Computed values

Task: estimate the DFT-r2SCAN result for FeZrSi [P4/nmm].
Answer: bulk modulus K 147 GPa